Calculated properties

At the r2SCAN level, Rh2CuSn4 [R-3m] shows a permittivity at 633 nm (ε1) of -2.9 and a permittivity at 633 nm (ε2) of 17. At the r2SCAN level, In3Ga2Sn3 [Immm] shows a permittivity at 633 nm (ε1) of -44 and a permittivity at 633 nm (ε2) of 25. At the r2SCAN level, hexagonal strontium copper silicide SrCu6Si4 [#187] shows a permittivity at 633 nm (ε1) of -9.8 and a permittivity at 633 nm (ε2) of 16. At the r2SCAN level, HfZn4 [Imma] shows a permittivity at 633 nm (ε1) of -3.6 and a permittivity at 633 nm (ε2) of 22. According to r2SCAN, HfTiMoPt [F-43m] has a permittivity at 633 nm (ε1) of 1.8 and a permittivity at 633 nm (ε2) of 27. At the r2SCAN level, cubic niobium rhodium boride Nb2Rh6B [#225] shows a permittivity at 633 nm (ε1) of 32 and a permittivity at 633 nm (ε2) of 37. At the r2SCAN level, Y2MgAu4In [P4/mmm] shows a permittivity at 633 nm (ε1) of -13 and a permittivity at 633 nm (ε2) of 10. According to r2SCAN, tetragonal CaY2Pt2 intermetallic [#127] has a permittivity at 633 nm (ε1) of -6.4 and a permittivity at 633 nm (ε2) of 14. At the r2SCAN level, tetragonal Rh5In4Ga intermetallic [#123] shows a permittivity at 633 nm (ε1) of 0.81 and a permittivity at 633 nm (ε2) of 15. At the r2SCAN level, tetragonal Rh5CuZn4 intermetallic [#123] shows a permittivity at 633 nm (ε1) of -2.5 and a permittivity at 633 nm (ε2) of 12. According to r2SCAN, tetragonal Pt2ThB2C [#139] has a permittivity at 633 nm (ε1) of 2.3 and a permittivity at 633 nm (ε2) of 13. At the r2SCAN level, hexagonal Ti3Rh2IrGa3 intermetallic [#189] shows a permittivity at 633 nm (ε1) of 15 and a permittivity at 633 nm (ε2) of 22. At the r2SCAN level, tetragonal scandium chromium gallium carbide Sc2CrGaC [#123] shows a permittivity at 633 nm (ε1) of 11 and a permittivity at 633 nm (ε2) of 16. At the r2SCAN level, Ho3Pt4 [R-3] shows a permittivity at 633 nm (ε1) of -0.68 and a permittivity at 633 nm (ε2) of 21. At the r2SCAN level, monoclinic sodium indium germanide Na2In3Ge [#8] shows a permittivity at 633 nm (ε1) of 10 and a permittivity at 633 nm (ε2) of 23. According to r2SCAN, Ca2Cu2Sn [Immm] has a permittivity at 633 nm (ε1) of -13 and a permittivity at 633 nm (ε2) of 21.